DFT-PBEsol predicts that Nb<sub>2</sub>IrZn [P4/mmm, No. 123] has a calculated band gap of 0.00 eV.